| Formula | Symmetry | Case | Functional | Remark | Result |
|---|---|---|---|---|---|
| hexagonal Ti2AlN | P63/mmc | B in an interstitial position, P_B2H6 = P_H2 = 1 bar, solid solution only, compounds not considered | RPBE on rescaled r2SCAN geometries | not checked against measurements; beyond the dilute limit, so only a formal value | common logarithm of the equilibrium B-to-host atom ratio in solid solution at 800 °C 0.7 |
| tetragonal Nb4N3 | I4/mmm | B in an interstitial position, P_B2H6 = P_H2 = 1 bar, solid solution only, compounds not considered | RPBE on rescaled r2SCAN geometries | not checked against measurements; beyond the dilute limit, so only a formal value | common logarithm of the equilibrium B-to-host atom ratio in solid solution at 100 °C 15.8; common logarithm of the equilibrium B-to-host atom ratio in solid solution at 400 °C 10.6; common logarithm of the equilibrium B-to-host atom ratio in solid solution at 800 °C 8.3 |
| cubic V | Im-3m | B in an interstitial position, P_B2H6 = P_H2 = 1 bar, solid solution only, compounds not considered | r2SCAN+rVV10 on rescaled r2SCAN geometries | the same calculation in r2SCAN missed its lab check on heats of solution; run without spin, though r2SCAN would give the crystal moments; beyond the dilute limit, so only a formal value | common logarithm of the equilibrium B-to-host atom ratio in solid solution at 100 °C 7.0; common logarithm of the equilibrium B-to-host atom ratio in solid solution at 400 °C 6.4; common logarithm of the equilibrium B-to-host atom ratio in solid solution at 800 °C 6.2 |
| cubic CoSi2 | Fm-3m | B in an interstitial position, B pushes one Co aside and takes its lattice position, B2H6/H2 atmosphere at 1 bar of each gas, barring compound formation | RPBE on rescaled r2SCAN geometries | not checked against measurements; the lowest interstitial has a host atom off its site, which may take a high barrier to reach; in the undisturbed crystal it would dissolve less, bind to vacancies much more strongly and perhaps move faster; beyond the dilute limit, so only a formal value | common logarithm of the equilibrium B-to-host atom ratio in solid solution at 400 °C -0.1; common logarithm of the equilibrium B-to-host atom ratio in solid solution at 800 °C 2.3 |